* α-cristobalite SiO2(101) surface with 4.9 single silanols/nm², etch step (*O)3Ti(OH) + HF(g) + H2O(g) → (*O)3TiF + H2O(g) + H2O(g) (HF replacing OH, with H2O as the proton's relay; Ti in place of the reacting Si atom), periodic slab with a lateral area of 1.63 nm²: rev-vdW-DF2//r2SCAN+rVV10 (remark: r2SCAN+rVV10 missed its lab check on barriers; a barrierless path may exist; a higher saddle may lie on the way; the saddle covers only a later part of the step; the saddle covers only part of the step) reverse barrier from the adsorbed products 0.19 eV
* Si(111) with every top Si atom bearing a single H, etch step (*Si)GeCl3 + Cl(g) → *Si• + GeCl4(g) (Cl• breaking the last Ge-Si back bond, from the Ge side), lateral cell area of 1.15 nm²: RPBE//r2SCAN+rVV10 (remark: r2SCAN+rVV10 missed its lab check on barriers; its electronic state is in doubt; semilocal DFT tends to lower or remove radicals' barriers; the saddle covers only a later part of the step; the saddle covers only part of the step) reverse barrier from the adsorbed products 0.92 eV